Calculated properties

## amorphous SiO2 with 4.1 Si-CH3 per nm², C atom (in a molecule with no bond to the surface; bonded to H and 2 N; C-N 1.32 to 1.36 Å) of intact adsorbed 1,2,4-triazole, coverage 0.69 per nm²
HSE06 ΔSCF on r²SCAN+rVV10 geometries results
remark: its lab check passed, but had no case like this; one small patch, and a learned potential made the glass
C 1s core ionization energy (relative to the vacuum level of the surface with no adsorbate, calibrated using one experimental peak): 290.54 eV